| compound | space group | case | functional | remark | atomic volume [Å³ per atom] |
|---|---|---|---|---|---|
| Mg3Ir2RhSi3 | P-62m | - | SG4 | - | 14 |
| YTlSSe | P-6m2 | - | SevenNet-l3i5 (machine-learned potential) | - | 28 |
| BaRh2GaAs | I4mm | +1% (100) biaxial strain | SevenNet-0 (machine-learned potential) | - | 22 |
| SrPdO3 | Cmcm | - | SevenNet-0+D3(BJ) (machine-learned potential) | doubtful: it relaxed to a cell whose proportions differ from the given one's by over 8% | 12 |
| InGaTe2 | P3m1 | -2.4% biaxial strain in the (0001) plane | r²SCAN+D3(BJ) | - | 32 |
| BaPtS6 | P-1 | - | HSE06 | - | 30 |
| Cu3PdNi4 | R-3m | - | PBEsol | - | 11 |
| Be4ZnCdSe6 | P1 | - | HISS | - | 19 |
| ScPdAg4 | F-43m | - | vdW-DF2 | - | 20 |
| YLu2F3Br6 | C2/m | uniaxial strain ε = +1% along [001] | PET-OMAD-S+D3(BJ) (machine-learned potential) | - | 26 |
| SrMgAl | P4/nmm | - | PBEsol | - | 29 |
| CsF2 | I4/mmm | - | PET-OMAD-S (machine-learned potential) | - | 20 |
| AgZn2InO4 | I-42m | - | HISS | - | 14 |
| BaSrCuO2Se | I4/mmm | - | HSE06 | - | 19 |
| TlCdBiCl6 | P312 | - | r²SCAN+SOC | - | 32 |
| O | P4_2/mnm | - | PBEsol+D3(BJ) | doubtful: it relaxed to a cell whose proportions differ from the given one's by over 8% | 20 |
| Ta3Ni | P4/mmm | - | PBEsol | - | 16 |
| ordered Mg0.2Cd0.8Se | I-4 | - | PET-OMAD-S+D3(BJ) (machine-learned potential) | - | 27 |
| Ta2WRu | Fm-3m | - | rMS-RPBEl | - | 16 |
| β-PtO2 | - | uniaxial strain ε = -1.5% along [001] | HSE06 | - | 11 |
| IrCoSi2 | Pmn2_1 | - | PBEsol | - | 13 |
| YRuGa5 | P4/mmm | - | PBEsol | - | 18 |
| ordered Sn0.375Ge0.25Si0.375 | P3m1 | - | r²SCAN+rVV10 | - | 26 |
| HgZn3Se2Te2 | Cm | - | r²SCAN | - | 27 |
| TaPd2Ni | P4/mmm | -1.2% biaxial strain in the (001) plane | PBEsol | - | 14 |
| Ca2Ag2Al | Immm | - | HSE06 | - | 25 |
| In3AlP2As2 | P3m1 | - | r²SCAN | - | 26 |
| Ta3Mn3Ir3Al2Tl | Imm2 | - | r²SCAN+rVV10+SOC | - | 14 |
| NaLiTa2S4 | P-3m1 | -1% (0001) biaxial strain | LDA+SOC | - | 16 |
| Mg2Zn3SSe4 | R3m | - | PET-OMat-S (machine-learned potential) | - | 24 |
| In2AlGaO6 | Cm | - | SevenNet-0+D3(BJ) (machine-learned potential) | - | 13 |
| Cr3ReFe2Al2 | Fmmm | - | r²SCAN | - | 12 |